Simulation summary

Within MS-PBEl, the (110) surface of MgLaYAg (P4mm) (10.6 Å film) (remark: doubtful: it includes the strain energy of another functional's geometry) is found to have a γ_surf of 0.90 J/m^2.
orthorhombic BaCaZnAs2 (110) (Cmc21) (slab thickness = 8.4 Å) was studied in PBEsol, where its γ_surf equals 0.89 J/m^2.
Within r2SCAN, tetragonal Ta3VW4 (110) (P4/mmm) (slab thickness = 11.2 Å) is found to have a γ_surf of 3.05 J/m^2.
Within r2SCAN+rVV10, monoclinic Ru5Rh (100) (C2/m) (slab thickness = 12.3 Å) is found to have a γ_surf of 3.71 J/m^2.
Within PET-OMAD-S (machine-learned potential), the (001) surface of MgYGe (I4/mmm) (15.1 Å film) is found to have a γ_surf of 0.85 J/m^2.
Within HSE06, D024 ZrPt3 (0001) (P63/mmc) (slab thickness = 20.8 Å) (remark: doubtful: it includes the strain energy of another functional's geometry) is found to have a γ_surf of 2.04 J/m^2.
orthorhombic TiMoSi (001) (Pnma) (slab thickness = 16.1 Å) was studied in PET-OMAD-S (machine-learned potential), where its γ_surf equals 2.54 J/m^2.
tetragonal Cd4SSe2Te (100) (I-42m) (slab thickness = 6.1 Å) was studied in PBEsol, where its γ_surf equals 0.33 J/m^2.
cubic MoAl (110) (Fd-3m) (slab thickness = 4.4 Å) was studied in r2SCAN+D3(BJ)-ATM, where its γ_surf equals 2.47 J/m^2.
Within r2SCAN, orthorhombic Sr2CdO3 (001) (Immm) (slab thickness = 10.4 Å) is found to have a γ_surf of 1.19 J/m^2.
Within r2SCAN, monoclinic Y2NiF8 (110) (C2/m) (slab thickness = 5.5 Å) is found to have a γ_surf of 1.14 J/m^2.
The (10-10) surface of Ni5Si (P-62m) (3.7 Å film) was studied in r2SCAN+rVV10 (remark: doubtful: it includes the strain energy of another functional's geometry), where its γ_surf equals 2.70 J/m^2.